Computed values

Within AFQMC on cohesion (against r2SCAN), orthorhombic Mg2InSbN4 in No. 31 is found to have a ΔE_coh (AFQMC − DFT) of 0.05 eV/atom.
β-Zr2N2S was studied in AFQMC on cohesion (against r2SCAN), where its ΔE_coh (AFQMC − DFT) equals 0.19 eV/atom.
Within AFQMC on cohesion (against r2SCAN), trigonal calcium phosphide (Ca3P2) in No. 164 is found to have a ΔE_coh (AFQMC − DFT) of -0.20 eV/atom.
tetragonal Sr2TeF2 in No. 139 was studied in AFQMC on cohesion (against r2SCAN+rVV10), where its ΔE_coh (AFQMC − DFT) equals -0.18 eV/atom.
Within AFQMC on cohesion (against r2SCAN+rVV10), cubic potassium hexachlorotellurate in No. 225 is found to have a ΔE_coh (AFQMC − DFT) of -0.10 eV/atom.
Within AFQMC on cohesion (against r2SCAN), orthorhombic Mg2SnGeN4 in No. 31 is found to have a ΔE_coh (AFQMC − DFT) of 0.06 eV/atom.
alpha-silver gallium oxide was studied in AFQMC on cohesion (against r2SCAN+rVV10), where its ΔE_coh (AFQMC − DFT) equals -0.19 eV/atom.
alpha-cadmium sulfate was studied in AFQMC on cohesion (against r2SCAN), where its ΔE_coh (AFQMC − DFT) equals -0.05 eV/atom.